{"compound": "amorphous Ga-Zn oxide (Ga:Zn = 1:5)", "system": "O atom (bonded to 4 Zn at 1.94 to 2.12 Å), defect-free, quenched sample 7", "method": "LAK on r2SCAN geometries", "remark": "such values missed their lab check; a learned potential made the glass", "quadrupole coupling C_Q of ¹⁷O [MHz]": -2.27}
{"compound": "amorphous InGaZnO_x (In/Ga/Zn molar ratio 1/2/1)", "system": "O atom (bonded to 3 In and 1 Ga; to 2 In and 1 Ga without the defect; 2.67 Å from the defect) at an O vacancy with one H 3.9 Å away (charge -1; as H on metal; the missing O was bonded to 1 In and 2 Ga; the metals nearest to the vacant site are In at 1.4 Å, Ga at 1.7 Å, Zn at 2.2 Å, Ga at 2.8 Å and Zn at 3.6 Å)", "method": "r²SCAN", "remark": "such values missed their lab check; a learned potential made the glass; metals trap two of the electrons, and in HSE06 such forms are almost never as stable as charge +1; the sign means little, as η is near 1", "quadrupole coupling C_Q of ¹⁷O [MHz]": 2.26, "field-gradient asymmetry η": 0.93}
{"compound": "amorphous InGaZnO_x (In/Ga/Zn molar ratio 2/1/1)", "system": "O atom (bonded to 3 In and 1 Ga; 2.60 Å from the defect) at an O vacancy holding two H (charge 0; as two H on metals; the missing O was bonded to 1 In, 2 Ga and 1 Zn; nearest metals Ga at 1.7 Å, Zn at 1.8 Å, In at 2.2 Å, Ga at 3.1 Å and In at 3.7 Å)", "method": "HSE06 on r2SCAN geometries", "remark": "such values missed their lab check; a learned potential made the glass; the sign means little, as η is near 1", "quadrupole coupling C_Q of ¹⁷O [MHz]": 1.73}
{"compound": "a-InGaZnO4 obtained at a quenching rate of 3 K ps⁻¹", "system": "O atom (bonded to 2 In, 1 Ga and 1 Zn; 3.03 Å from the defect) at interstitial H (charge +1; as a hydroxyl; nearest metals Zn at 2.3 Å, Zn at 2.4 Å, Zn at 2.5 Å, Ga at 2.6 Å and In at 2.9 Å)", "method": "LAK on r2SCAN geometries", "remark": "such values missed their lab check; a learned potential made the glass; includes a lasting rearrangement of the glass", "quadrupole coupling C_Q of ¹⁷O [MHz]": 3.01}
{"compound": "In-Ga-O in the amorphous phase (In:Ga at. ratio 1:2)", "system": "O atom (bonded to 3 In and 1 Ga; 3.00 Å from the defect) at interstitial H (charge -1; as H on metal; nearest metals In at 1.8 Å, In at 1.9 Å, Ga at 2.6 Å, Ga at 3.0 Å and Ga at 3.1 Å)", "method": "LAK on r2SCAN geometries", "remark": "such values missed their lab check; a learned potential made the glass; usually not the lowest form at this charge; includes a lasting rearrangement of the glass", "quadrupole coupling C_Q of ¹⁷O [MHz]": 3.03}
{"compound": "amorphous Ga-Zn oxide (Ga:Zn = 1:2)", "system": "O atom (bonded to 3 Zn; 2.81 Å from the defect) at interstitial H (charge -1; as a hydroxyl; nearest metals Ga at 2.5 Å, Zn at 2.6 Å, Zn at 2.7 Å, Zn at 2.8 Å and Ga at 2.8 Å)", "method": "LAK on r2SCAN geometries", "remark": "such values missed their lab check; a learned potential made the glass; metals trap two of the electrons, and in HSE06 such forms are almost never as stable as charge +1", "quadrupole coupling C_Q of ¹⁷O [MHz]": 3.92}
{"compound": "In-Zn-O in the amorphous phase (In:Zn at. ratio 5:1)", "system": "O atom (bonded to 3 In and 1 Zn; to 3 In without the defect; 2.93 Å from the defect) at interstitial H (charge -1; as a hydroxyl; nearest metals In at 2.6 Å, In at 2.6 Å, In at 2.7 Å, Zn at 2.9 Å and In at 2.9 Å)", "method": "HSE06 on r2SCAN geometries", "remark": "such values missed their lab check; a learned potential made the glass; it may ionize in a larger cell; metals trap two of the electrons, and in HSE06 such forms are almost never as stable as charge +1; includes a lasting rearrangement of the glass", "quadrupole coupling C_Q of ¹⁷O [MHz]": -2.21}
{"compound": "amorphous In-Ga-Zn oxide (In:Ga:Zn = 2:1:3)", "system": "O atom (bonded to 2 In, 1 Ga and 1 Zn; 3.05 Å from the defect) at an O vacancy (charge +2; the missing O was bonded to 2 In and 2 Zn; nearest metals In at 2.3 Å, In at 2.6 Å, Zn at 2.7 Å, Zn at 3.0 Å and Zn at 3.1 Å)", "method": "LAK on r2SCAN geometries", "remark": "such values missed their lab check; a learned potential made the glass", "quadrupole coupling C_Q of ¹⁷O [MHz]": -2.90}
{"compound": "amorphous In-Ga-Zn oxide (In:Ga:Zn = 3:1:2)", "system": "O atom (bonded to 1 In, 1 Ga and 1 Zn; 1.72 Å from the defect) at an O vacancy holding two H (charge +2; as one H on metal and a hydroxyl; the missing O was bonded to 1 In and 2 Zn; nearest metals Zn at 1.9 Å, Zn at 2.0 Å, In at 2.1 Å, In at 3.3 Å and Ga at 3.4 Å)", "method": "r²SCAN", "remark": "such values missed their lab check; a learned potential made the glass; the sign means little, as η is near 1", "quadrupole coupling C_Q of ¹⁷O [MHz]": 4.12, "field-gradient asymmetry η": 0.95}
{"compound": "amorphous In2O3", "system": "O atom (bonded to 3 In; 3.21 Å from the defect) at an O vacancy with one H 3.3 Å away (charge -1; as H on metal; the missing O was bonded to 3 In; the metals nearest to the vacant site are In at 1.4 Å, In at 1.9 Å, In at 2.3 Å, In at 3.1 Å and In at 3.8 Å)", "method": "LAK on r2SCAN geometries", "remark": "such values missed their lab check; a learned potential made the glass; metals trap two of the electrons, and in HSE06 such forms are almost never as stable as charge +1", "quadrupole coupling C_Q of ¹⁷O [MHz]": 4.23}
{"compound": "amorphous InGaZnO_x (In/Ga/Zn molar ratio 1/1/2)", "system": "O atom (bonded to 1 In, 1 Ga and 2 Zn; 3.30 Å from the defect) at an O vacancy (charge 0; the missing O was bonded to 1 Ga and 3 Zn; nearest metals Ga at 1.4 Å, Zn at 1.7 Å, Zn at 1.7 Å, Zn at 2.3 Å and Zn at 3.3 Å)", "method": "HSE06 on r2SCAN geometries", "remark": "such values missed their lab check; a learned potential made the glass", "quadrupole coupling C_Q of ¹⁷O [MHz]": 2.97}
{"compound": "Ga-Zn-O in the amorphous phase (Ga:Zn at. ratio 1:1)", "system": "O atom (bonded to 1 Ga and 3 Zn; 2.28 Å from the defect) at interstitial H (charge -1; as H on metal; nearest metals Ga at 1.5 Å, Zn at 2.1 Å, Ga at 2.7 Å, Zn at 2.9 Å and Ga at 3.1 Å)", "method": "LAK on r2SCAN geometries", "remark": "such values missed their lab check; a learned potential made the glass; usually not the lowest form at this charge; includes a lasting rearrangement of the glass; the sign means little, as η is near 1", "quadrupole coupling C_Q of ¹⁷O [MHz]": 2.17}
{"compound": "In-Zn-O in the amorphous phase (In:Zn at. ratio 2:1)", "system": "O atom (bonded to 1 In and 3 Zn; 2.75 Å from the defect) at interstitial H (charge -1; as a hydroxyl; nearest metals In at 2.5 Å, Zn at 2.5 Å, In at 2.6 Å, In at 2.7 Å and In at 3.0 Å)", "method": "LAK on r2SCAN geometries", "remark": "such values missed their lab check; a learned potential made the glass; it may ionize in a larger cell; metals trap two of the electrons, and in HSE06 such forms are almost never as stable as charge +1", "quadrupole coupling C_Q of ¹⁷O [MHz]": 2.56}
{"compound": "amorphous In-Zn oxide (In:Zn = 1:3)", "system": "O atom (bonded to 2 In and 2 Zn; 3.71 Å from the defect) at an O vacancy (charge +2; the missing O was bonded to 1 In and 3 Zn; nearest metals Zn at 2.3 Å, Zn at 2.3 Å, Zn at 2.5 Å, In at 2.5 Å and Zn at 3.1 Å)", "method": "LAK on r2SCAN geometries", "remark": "such values missed their lab check; a learned potential made the glass; includes a lasting rearrangement of the glass; the sign means little, as η is near 1", "quadrupole coupling C_Q of ¹⁷O [MHz]": 2.02}
{"compound": "In-Ga-O in the amorphous phase (In:Ga at. ratio 1:1)", "system": "O atom (bonded to 3 In at 2.07 to 2.11 Å), quenched, defect-free, sample ID 7", "method": "r2SCAN with semicore states", "remark": "such values missed their lab check; a learned potential made the glass", "quadrupole coupling C_Q of ¹⁷O [MHz]": 4.19}
{"compound": "amorphous InGaZnO_x (In/Ga/Zn molar ratio 3/1/1)", "system": "O atom (bonded to 3 In and 1 Zn at 2.10 to 2.24 Å), quenched, defect-free, sample ID 5", "method": "LAK on r2SCAN geometries", "remark": "such values missed their lab check; a learned potential made the glass", "quadrupole coupling C_Q of ¹⁷O [MHz]": -1.75}
{"compound": "amorphous In-Zn oxide (In:Zn = 1:2)", "system": "O atom (of a hydroxyl; neighbours Zn at 2.00 Å (which has 4 O), Zn at 2.03 Å (4 O), Zn at 2.13 Å (4 O); H at 0.970 Å; 0.97 Å from the defect) at interstitial H (charge -1; as a hydroxyl; nearest metals Zn at 2.3 Å, In at 2.4 Å, Zn at 2.5 Å, Zn at 2.6 Å and In at 3.1 Å)", "method": "LAK on r2SCAN geometries", "remark": "such values missed their lab check; a learned potential made the glass; it may ionize in a larger cell; metals trap two of the electrons, and in HSE06 such forms are almost never as stable as charge +1; includes a lasting rearrangement of the glass", "quadrupole coupling C_Q of ¹⁷O [MHz]": -6.64, "field-gradient asymmetry η": 0.31}
{"compound": "amorphous InGaZnO_x (In/Ga/Zn molar ratio 2/3/1)", "system": "O atom (bonded to 2 In and 1 Ga at 1.86 to 2.14 Å) (the 2nd highest in coupling of 3 such), quenched, defect-free, sample ID 3", "method": "LAK on r2SCAN geometries", "remark": "such values missed their lab check; a learned potential made the glass", "quadrupole coupling C_Q of ¹⁷O [MHz]": 4.00}
{"compound": "In-Ga-O in the amorphous phase (In:Ga at. ratio 1:5)", "system": "O atom (bonded to 3 Ga at 1.88 to 1.98 Å), quenched, defect-free, sample ID 6", "method": "LAK on r2SCAN geometries", "remark": "such values missed their lab check; a learned potential made the glass", "quadrupole coupling C_Q of ¹⁷O [MHz]": 6.23}
{"compound": "amorphous In-Zn oxide (In:Zn = 1:1)", "system": "O atom (bonded to 1 In and 3 Zn; 2.99 Å from the defect) at interstitial H (charge -1; as a hydroxyl; nearest metals Zn at 2.4 Å, Zn at 2.5 Å, Zn at 2.8 Å, Zn at 2.8 Å and Zn at 2.8 Å)", "method": "HSE06 on r2SCAN geometries", "remark": "such values missed their lab check; a learned potential made the glass; it may ionize in a larger cell; metals trap two of the electrons, and in HSE06 such forms are almost never as stable as charge +1", "quadrupole coupling C_Q of ¹⁷O [MHz]": -2.70}
{"compound": "Ga-Zn-O in the amorphous phase (Ga:Zn at. ratio 2:1)", "system": "O atom (bonded to 2 Ga and 1 Zn; 3.56 Å from the defect) at an O vacancy with one H 2.6 Å away (charge -1; as H on metal; the missing O was bonded to 3 Ga; the metals nearest to the vacant site are Ga at 1.4 Å, Ga at 1.6 Å, Ga at 2.2 Å, Ga at 3.4 Å and Zn at 3.4 Å)", "method": "r²SCAN", "remark": "such values missed their lab check; a learned potential made the glass; metals trap two of the electrons", "quadrupole coupling C_Q of ¹⁷O [MHz]": 4.91, "field-gradient asymmetry η": 0.83}
{"compound": "In-Ga-O in the amorphous phase (In:Ga at. ratio 3:1)", "system": "O atom (bonded to 4 In; 3.74 Å from the defect) at interstitial H (charge +1; as a hydroxyl; nearest metals In at 2.6 Å, In at 2.6 Å, In at 2.6 Å, In at 2.8 Å and In at 3.2 Å)", "method": "LAK on r2SCAN geometries", "remark": "such values missed their lab check; a learned potential made the glass; includes a lasting rearrangement of the glass", "quadrupole coupling C_Q of ¹⁷O [MHz]": 1.03}
{"compound": "In-Zn-O in the amorphous phase (In:Zn at. ratio 1:5)", "system": "O atom (bonded to 2 In and 2 Zn; 2.90 Å from the defect) at an O vacancy holding one H (charge -1; as H on metal; the missing O was bonded to 4 Zn; nearest metals Zn at 1.9 Å, Zn at 1.9 Å, Zn at 2.0 Å, Zn at 2.5 Å and In at 3.0 Å)", "method": "LAK on r2SCAN geometries", "remark": "such values missed their lab check; a learned potential made the glass; it may ionize in a larger cell; metals trap two of the electrons, and in HSE06 such forms are almost never as stable as charge +1; the sign means little, as η is near 1", "quadrupole coupling C_Q of ¹⁷O [MHz]": 2.18}
{"compound": "amorphous In-Ga-Zn oxide (In:Ga:Zn = 10:1:1)", "system": "O atom (bonded to 4 In; 3.75 Å from the defect) at interstitial H (charge -1; as a hydroxyl; nearest metals Ga at 2.5 Å, In at 2.7 Å, In at 2.9 Å, In at 2.9 Å and In at 2.9 Å)", "method": "r²SCAN", "remark": "such values missed their lab check; a learned potential made the glass; metals trap two of the electrons, and in HSE06 such forms are almost never as stable as charge +1", "quadrupole coupling C_Q of ¹⁷O [MHz]": 2.04, "field-gradient asymmetry η": 0.48}
{"compound": "amorphous InGaZnO_x (In/Ga/Zn molar ratio 1/4/1)", "system": "O atom (bonded to 1 In and 2 Ga; 3.00 Å from the defect) at an O vacancy (charge 0; the missing O was bonded to 3 Ga; nearest metals Ga at 1.5 Å, Ga at 1.7 Å, Ga at 2.5 Å, Ga at 3.3 Å and Ga at 3.5 Å)", "method": "LAK on r2SCAN geometries", "remark": "such values missed their lab check; a learned potential made the glass", "quadrupole coupling C_Q of ¹⁷O [MHz]": 4.95}
{"compound": "amorphous InGaZnO_x (In/Ga/Zn molar ratio 3/2/1)", "system": "O atom (bonded to 2 In and 2 Ga at 1.88 to 2.49 Å), quenched, defect-free, sample ID 3", "method": "LAK on r2SCAN geometries", "remark": "such values missed their lab check; a learned potential made the glass", "quadrupole coupling C_Q of ¹⁷O [MHz]": 4.75}
{"compound": "amorphous In-Ga-Zn oxide (In:Ga:Zn = 5:1:6)", "system": "O atom (bonded to 1 In and 3 Zn at 1.96 to 2.13 Å), defect-free, quenched sample 6", "method": "r2SCAN with semicore states", "remark": "such values missed their lab check; a learned potential made the glass", "quadrupole coupling C_Q of ¹⁷O [MHz]": 2.49}
{"compound": "amorphous Ga2O3", "system": "O atom (bonded to 4 Ga at 1.87 to 2.25 Å), defect-free, quenched sample 5", "method": "LAK on r2SCAN geometries", "remark": "such values missed their lab check; a learned potential made the glass", "quadrupole coupling C_Q of ¹⁷O [MHz]": 4.01}
{"compound": "amorphous InGaZnO_x (In/Ga/Zn molar ratio 1/1/4)", "system": "O atom (bonded to 1 Ga and 3 Zn; 2.78 Å from the defect) at interstitial H (charge -1; as a hydroxyl; nearest metals Zn at 2.5 Å, Zn at 2.7 Å, Zn at 2.8 Å, Zn at 2.8 Å and Ga at 3.0 Å)", "method": "r²SCAN", "remark": "such values missed their lab check; a learned potential made the glass; metals trap two of the electrons, and in HSE06 such forms are almost never as stable as charge +1", "quadrupole coupling C_Q of ¹⁷O [MHz]": 3.46, "field-gradient asymmetry η": 0.89}
{"compound": "amorphous In-Ga oxide (In:Ga = 2:1)", "system": "O atom (bonded to 1 In and 2 Ga; 2.22 Å from the defect) at interstitial H (charge -1; as H on metal; nearest metals In at 1.8 Å, In at 2.0 Å, Ga at 2.4 Å, Ga at 3.3 Å and Ga at 3.6 Å)", "method": "LAK on r2SCAN geometries", "remark": "such values missed their lab check; a learned potential made the glass; usually not the lowest form at this charge", "quadrupole coupling C_Q of ¹⁷O [MHz]": 4.42}
{"compound": "Ga-Zn-O in the amorphous phase (Ga:Zn at. ratio 5:1)", "system": "O atom (bonded to 3 Ga; 3.11 Å from the defect) at an O vacancy holding two H (charge 0; as two H on metals; the missing O was bonded to 2 Ga and 1 Zn; nearest metals Ga at 1.7 Å, Ga at 1.9 Å, Zn at 2.0 Å, Ga at 3.0 Å and Ga at 3.2 Å)", "method": "HSE06 on r2SCAN geometries", "remark": "such values missed their lab check; a learned potential made the glass", "quadrupole coupling C_Q of ¹⁷O [MHz]": 4.38}
{"compound": "amorphous InGaZnO_x (In/Ga/Zn molar ratio 4/1/1)", "system": "O atom (bonded to 2 In and 1 Zn; 2.61 Å from the defect) at an O vacancy holding two H (charge 0; as two H on metals; the missing O was bonded to 3 In; nearest metals In at 2.1 Å, In at 2.2 Å, In at 2.2 Å, In at 3.0 Å and In at 3.4 Å)", "method": "HSE06 on r2SCAN geometries", "remark": "such values missed their lab check; a learned potential made the glass", "quadrupole coupling C_Q of ¹⁷O [MHz]": 6.83}